{"formula": "strontium thiogallate (SrGa2S4)", "sg": "I422, #97", "case": "calculated at 600 K", "xc": "DFT (r2SCAN)", "lattice thermal conductivity along the a axis within a single 100 nm grain [W/m·K]": 0.80, "intragrain lattice thermal conductivity along b for a grain size of 100 nm [W/m·K]": 0.80, "κ_L along c in a single 100 nm grain [W/m·K]": 2.9}
{"formula": "epsilon-vanadium oxyphosphate", "sg": "Cc, #9", "case": "electrons as charge carriers", "xc": "r2SCAN with spin–orbit coupling", "thermoelectric power at 300 K and a carrier density of 1e+18 cm⁻³ [uV/K]": -647, "thermoelectric power at 300 K and a carrier density of 1e+19 cm⁻³ [uV/K]": -450, "thermoelectric power at 300 K and a carrier density of 1e+20 cm⁻³ [uV/K]": -264, "thermoelectric power at 300 K and a carrier density of 1e+21 cm⁻³ [uV/K]": -137}
{"formula": "Ba3Nb4O12", "sg": "Im-3m, #229", "xc": "DFT (r2SCAN)", "phonon energy ħω below which 50% of the resistivity ρ(77 K) arises [meV]": 23}
{"formula": "Cs2K2TeO5", "sg": "P4_2/mnm, #136", "case": "calculated at 300 K", "xc": "DFT (r2SCAN)", "κ_L along a [W/m·K]": 0.68, "lattice thermal conductivity along the b axis [W/m·K]": 0.68, "lattice thermal conductivity κ_l in the c direction [W/m·K]": 0.98}
{"formula": "Ho2CdS4", "sg": "Fd-3m", "xc": "r2SCAN+rVV10", "enthalpy of formation [eV/atom]": -1.96}
{"formula": "Ba2CuTeO6", "sg": "P-1, #2", "xc": "DFT (r2SCAN)", "average phonon frequency of the Ba atoms [cm^-1]": 99, "average phonon frequency of the Cu atoms [cm^-1]": 199, "average phonon frequency of the Te atoms [cm^-1]": 253, "average phonon frequency of the O atoms [cm^-1]": 393}
{"formula": "BaFe2(PO4)2", "sg": "P1", "case": "at 300 K", "xc": "r2SCAN+U", "wavenumber below which modes carry 50% of the heat in a polycrystal with 100 nm grains [cm^-1]": 81, "wavenumber below which modes carry 90% of the heat in a polycrystal with 100 nm grains [cm^-1]": 279}
{"formula": "WMoTe2S2", "sg": "P-6m2, #187", "xc": "r2SCAN+rVV10", "square root of the per-axis mean-square displacement (MSD) of W at 0 K [Å]": 0.028, "square root of the per-axis mean-square displacement (MSD) of Mo at 0 K [Å]": 0.033, "square root of the per-axis mean-square displacement (MSD) of Te at 0 K [Å]": 0.033, "square root of the per-axis mean-square displacement (MSD) of S at 0 K [Å]": 0.045}
{"formula": "Y2Ti2O5Se2", "sg": "I4/mmm, #139", "xc": "r2SCAN with spin–orbit coupling", "remark": "The undoped crystal's own electrons and holes change the coefficient by 10 μV/K or more up to 10¹⁹ per cm³ at 600 K and up to 10²⁰ at 900 K, and the second set's often at heavier doping and lower temperature too. Those values, of which some even have their sign reversed, hang on the gap, and on giving electrons and holes the same relaxation time. r2SCAN usually makes a gap too narrow. HSE06 gives these bands a gap of 1.13 eV", "thermoelectric power of the undoped crystal at 300 K [uV/K]": 90, "thermoelectric power of the undoped crystal at 600 K [uV/K]": -35, "thermoelectric power of the undoped crystal at 900 K [uV/K]": -73}
{"formula": "Ag2ScInO4", "sg": "P-3m1", "xc": "DFT (r2SCAN)", "remark": "without LO-TO splitting", "ω_max(Γ) [cm^-1]": 663}
{"formula": "Ba2HoSbO6", "sg": "Fm-3m", "case": "electrons", "xc": "hybrid DFT (HSE06)", "maximum PF/τ at 300 K with a Seebeck coefficient of at least 100 μV/K in magnitude [×10¹⁰ W/(m K² s)]": 2.5, "maximum PF/τ at 600 K with a Seebeck coefficient of at least 100 μV/K in magnitude [×10¹⁰ W/(m K² s)]": 7.1, "maximum PF/τ at 900 K with a Seebeck coefficient of at least 100 μV/K in magnitude [×10¹⁰ W/(m K² s)]": 35}
{"formula": "Ta2NiSe5", "sg": "Cmcm", "case": "electrons", "xc": "r2SCAN with spin–orbit coupling", "remark": "The undoped crystal's own electrons and holes change the coefficient by 10 μV/K or more up to 10²⁰ per cm³ at 300 K, up to 10²¹ at 600 K and up to 10²¹ at 900 K, and the second set's often at heavier doping and lower temperature too. Those values hang on the overlap, and on giving electrons and holes the same relaxation time. r2SCAN can close a real gap. HSE06 gives these bands no gap", "thermoelectric power at 900 K and a carrier density of 1e+18 cm⁻³ [uV/K]": -27, "thermoelectric power at 900 K and a carrier density of 1e+19 cm⁻³ [uV/K]": -28, "thermoelectric power at 900 K and a carrier density of 1e+20 cm⁻³ [uV/K]": -34, "thermoelectric power at 900 K and a carrier density of 1e+21 cm⁻³ [uV/K]": -68}